{"compound": "GeSi3O8", "space_group": "#71", "method": "PBEsol", "a [Å]": 5.463, "unit-cell edge length b [Å]": 5.991, "cell parameter along the c axis [Å]": 6.040}
{"compound": "natrite (soda ash)", "system": "point defect B_C, 25% B doping", "method": "PW91", "cell spin magnetic moment [μB]": 0.926, "highest spin magnetic moment among all atomic sites [μB]": 0.173}
{"compound": "Sc2BiO4Br", "space_group": "#123", "method": "MACE-MPA-0 (machine-learned potential)", "atomic volume [Å³/atom]": 18.6}
{"compound": "InGa3N4", "space_group": "P-43m", "method": "SevenNet-l3i5+D3(BJ) (machine-learned potential)", "isotropic shear modulus μ (Hill approximation) [GPa]": 76.44, "E_VRH [GPa]": 198.6, "formation energy referenced to the F-43m phases of InN and GaN [meV atom⁻¹]": 41.55, "Voigt-Reuss-Hill Poisson ratio ν_VRH": 0.299, "estimated Vickers hardness (empirical correlation) [GPa]": 11.54, "longitudinal sound velocity vl (polycrystalline) [km/s]": 6.505}
{"compound": "SrPd2BiP (strontium palladium bismuth phosphide)", "space_group": "#107", "method": "r2SCAN", "a [Å]": 4.466, "cell parameter along the c axis [Å]": 10.99, "ρ_calc [g cm⁻³]": 8.188, "mean nearest-neighbour (NN) spacing [Å]": 2.674, "shortest nearest-neighbor distance [Å]": 2.425}
{"compound": "K2ZrWO6", "space_group": "P4/mmm", "system": "Al substituting for Zr, 1 in 4", "method": "PBEsol", "mean density of states in a window of roughly ±0.4 eV centred on EF [states/eV per atom]": 0.125}
{"compound": "molybdomenite (lead(II) selenite)", "system": "sheet, number of layers: 2", "experiment": "bulk PbSeO3 (P21/m): band gap = 3.17 eV", "method": "r²SCAN+rVV10", "theoretical minimum vertical band gap [eV]": 3.834}
{"compound": "TiTa2Co9", "space_group": "P3m1", "method": "SevenNet-0 (machine-learned potential)", "C44 [GPa]": 24.73, "Voigt-Reuss-Hill Poisson ratio ν_VRH": 0.402}
{"compound": "Ga4Al2As3P3", "space_group": "#1", "method": "MACE-MPA-0 (machine-learned potential)", "isotropic shear modulus μ (Hill approximation) [GPa]": 38.73, "E_VRH [GPa]": 100.2, "highest Γ-point phonon frequency of the simulation cell [1/cm]": 389.0, "formation energy referenced to the Cc phases of Ga2AlP3 and Ga2AlAs3 [meV atom⁻¹]": -1.818, "Voigt-Reuss-Hill Poisson ratio ν_VRH": 0.293, "estimated Vickers hardness (empirical correlation) [GPa]": 5.849}
{"compound": "CdHgBeZnS4", "space_group": "Cm", "method": "PET-OMat-S+D3(BJ) (machine-learned potential)", "transverse sound velocity vt of the polycrystalline aggregate [km/s]": 2.086, "Debye temperature from elastic wave velocities [K]": 254.2}
{"compound": "MoGe2", "space_group": "Pnma", "method": "PBE", "mean density of states in a window of roughly ±0.4 eV centred on EF [states/eV per atom]": 0.143}
{"compound": "Mg16O15N", "space_group": "#229", "method": "SCAN", "highest spin magnetic moment among all atomic sites [μB]": 0.485}
{"compound": "hexagonal tungsten monocarbide (11-20)", "space_group": "#187", "system": "7.3 Å slab", "method": "PBE", "mean nearest-neighbour (NN) spacing [Å]": 2.126, "distance between the top and bottom atomic planes of the slab [Å]": 5.624, "shortest nearest-neighbor distance [Å]": 2.046}
{"compound": "β-cuprous chloride (11-20)", "system": "5.7 Å slab", "method": "PBE+D3(BJ)", "E_vac − E_VBM [eV]": 4.97}
{"compound": "NbSiAs", "space_group": "#129", "method": "PBEsol", "mean density of states in a window of roughly ±0.2 eV centred on EF [states/eV per atom]": 0.200}
{"compound": "wolfram (1 1 0)", "space_group": "#229", "system": "11.3 Å slab", "experiment": "W (Im-3m): mean surface energy = 2.8 J/m² (solid-vapor surface)", "method": "EAM (force field)", "surface energy γ [J/m²]": 2.31}